Computed values

[r²SCAN] monoclinic Pd2P2O7 (C2/c), Pd-site Cu (site 2 of 2), 1 in every 8 substituted: theoretical maximum gap around the Fermi energy = 0.782 eV, theoretical energy gap between occupied and unoccupied states = 0.782 eV
[r²SCAN0] orthorhombic HHgOF (P212121), Hg-site Cd, 1 in every 8 substituted: theoretical maximum gap around the Fermi energy = 3.702 eV, theoretical energy gap between occupied and unoccupied states = 3.702 eV
[HSE12s] rhombohedral ordered InP0.375As0.625 (R3m): theoretical maximum gap around the Fermi energy = 0.666 eV, theoretical energy gap between occupied and unoccupied states = 0.666 eV
[DD-r²SCANH+SOC] cubic platinum nitride (PtN2) (Pa-3), Pt-site Cd, 1 in every 16 substituted: theoretical maximum gap around the Fermi energy = 0.971 eV, theoretical energy gap between occupied and unoccupied states = 0.000 eV